* Ga3P2As (I-4m2), neutral P vacancy, 30-atom cell: DFT (PBEsol) average outward movement of the atoms coordinating the defect site -0.232 Å, maximum host-atom displacement Δr_max 0.375 Å
* InAl2As3 (Imm2), (010) surface, 18.7 Å film: RPBE+D3 (remark: doubtful: it includes the strain energy of another functional's geometry) γ_surf 0.91 J/m²